Simulation summary

Formula & Symmetry & Case & Method & Remark & Result \\
\hline
Zn$_8$N$_4$HF$_3$ & C222 & - & DFT-r2SCAN & - & energy of formation -0.70 eV per atom \\
Ga$_3$FeSc$_4$ & P4/mmm & - & DFT-PBEsol & - & density of states within about 0.2 eV of the Fermi level 0.381 states/eV per atom; shear modulus (Hill average) 53.61 GPa; Young's modulus (Hill average) 135.5 GPa; elastic constant C11 155.2 GPa; elastic constant C12 60.54 GPa; elastic constant C13 77.28 GPa \\
ordered In$_{0.5}$Al$_{1.5}$NP & P3m1 & (11-20) facet, d$_{slab}$ = 5.3 Å & HSEsol & doubtful: it includes the strain energy of another functional's geometry & surface energy 0.56 J/m² \\
Rh$_2$CrSe$_4$ & P-1 & iridium incorporated on the rhodium sublattice, 1 in every 8 substituted & DFT-HSE06 & - & density of states within about 0.4 eV of the Fermi level 0.147 states/eV per atom; net spin moment of the cell 0.002 μB; largest spin moment on one atom 3.544 μB \\
chalcopyrite CuGaSe2 & I-42d & Cr substituting for Cu, 1 in 8 & DFT-PBEsol & - & net spin moment of the cell 4.926 μB; largest spin moment on one atom 3.733 μB \\
MoYO$_3$ & Pnma & - & DFT-PBEsol & not the ground state & net moment 0.15 μB per atom \\
Zn$_3$Be$_2$SSe$_4$ & I-4m2 & phosphorus incorporated on the sulfur sublattice, 1 in every 5 substituted & SevenNet-0 (machine-learned potential) & - & substitution energy 1.44 eV \\
TaMoCo3Al7 & P1 & Pb substituting for Al (next to 10 Al, 1 Mo and 1 Ta), 1 in 21 & MS-PBEl & doubtful: it includes the strain energy of another functional's geometry & substitution energy 1.72 eV \\